{"compound": "Rh-Cu-Ni-Al compound Rh6CuNiAl4", "space_group": "I4/mmm, tetragonal", "system": "-1.5% (100) biaxial strain", "method": "PET-OMat-S (machine-learned potential)", "lowest Γ-point phonon frequency excluding acoustic modes (imaginary reported as negative) [cm-1]": 67.51}
{"compound": "CdZnSeTe", "space_group": "P3m1", "method": "DFT (PBEsol)", "lowest Γ-point phonon frequency excluding acoustic modes (imaginary reported as negative) [cm-1]": 23.50}
{"compound": "Cs4Sn3PbSb4 (cesium tin lead antimonide)", "space_group": "P3m1, trigonal", "system": "-2.4% (10-10) biaxial strain", "method": "DFT (PBEsol)", "lowest Γ-point phonon frequency excluding acoustic modes (imaginary reported as negative) [cm-1]": 29.86}
{"compound": "WGe2 (tungsten germanide)", "space_group": "P6_222, hexagonal", "system": "keeping the CrGe2 lattice", "method": "DFT (PBEsol)", "lowest Γ-point phonon frequency excluding acoustic modes (imaginary reported as negative) [cm-1]": 121.7}